DFT (r2SCAN) predicts that monoclinic La2Rh2Sn [C2/c, no. 15] has a small-sphere absorption in water over the 400–700 nm range of 13 μm²/μm³ and a small-sphere absorption in water over the 700–1350 nm range of 5.1 μm²/μm³.
DFT (r2SCAN) gives La3Cu4Si4 [Immm] an unscreened Drude plasma energy of 2.65 eV, a smallest principal value of unscreened ħω_p of 2.15 eV, a first (lowest) plasmon energy of 14.25 eV, a solar absorptance αs (opaque) of 50 %, a visible light transmission (VLT) through a 10 nm film of 23 % and a width of the hyperbolic region of 0.00 eV.
DFT (r2SCAN) predicts that tetragonal CaMnNiGe2 [I-4m2, no. 119] has an electric field gradient (EFG) Vzz at calcium nuclei of -0.50 ×10²¹ V/m², a Ca quadrupolar asymmetry parameter ηQ of 0.28, a Ca quadrupolar coupling constant CQ (absolute value) of 0.488 MHz, a highest pure quadrupole resonance frequency of calcium of 0.104 MHz, an electric field gradient (EFG) Vzz at manganese nuclei of -0.87 ×10²¹ V/m² and a Mn quadrupolar asymmetry parameter ηQ of 0.69.
hybrid DFT (HSE06) predicts that tetragonal AgCmSe2 [P-421m, no. 113] has a computed band gap of 1.9 eV.
DFT (r2SCAN) predicts that tetragonal CaLaPd5As2 [P4/mmm, no. 123] has a resistivity–mean free path product along the worst axis of 41.6 ×10⁻¹⁶ Ω m².
DFT (r2SCAN) predicts that hexagonal Sc3Ru3SiAs2 [P-62m, no. 189] has a mean atomic volume of 16 Å^3/atom.
DFT (r2SCAN) predicts that CaNiGe [I41md] has a Ni–Ge nearest-neighbor distance of 2.31 Å and a Ca–Ni nearest-neighbor distance of 2.97 Å.
r²SCAN+U gives cubic Ba4MnTa3O12 [Im-3m, no. 229] a barium 5p occupation number per atom of 5.9, a centre of gravity of the occupied Ba 5p states with respect to the Fermi energy of -14.23 eV, a manganese 3d occupation number per atom of 5.2, a centre of gravity of the occupied Mn 3d states with respect to the Fermi energy of -4.16 eV, a tantalum 5d occupation number per atom of 2.5 and a centre of gravity of the occupied Ta 5d states with respect to the Fermi energy of -6.81 eV.
DFT (r2SCAN) gives Ti4VZn5 [Pmmm] a mean Bader atomic volume of titanium of 12.1 Å³, a mean Bader atomic volume of vanadium of 13.0 Å³ and a mean Bader atomic volume of zinc of 17.8 Å³.
DFT (r2SCAN) predicts that orthorhombic LaYGe2 [Amm2, no. 38] has a lanthanum 5d occupation number per atom of 2.3, a centre of gravity of the occupied La 5d states with respect to the Fermi energy of -2.14 eV, a lanthanum 4f occupation number per atom of 0.1, a centre of gravity of the occupied La 4f states with respect to the Fermi energy of -1.77 eV, an yttrium 4d occupation number per atom of 2.0 and a centre of gravity of the occupied Y 4d states with respect to the Fermi energy of -1.91 eV.
DFT (r2SCAN) predicts that tetragonal Nb2CrFe [P4/mmm, no. 123] has a mean atomic volume of 15 Å^3/atom.
r²SCAN+U gives trigonal NiTa2O6 [P321, no. 150] a shear modulus of elasticity of 109 GPa, a Young's modulus (Y) of 281 GPa, a lateral contraction ratio ν of 0.29, a ρ_calc of 8.70 g/cc, a K of 225 GPa and a universal anisotropy index (5G_V/GR + KV/KR − 6) of 0.19.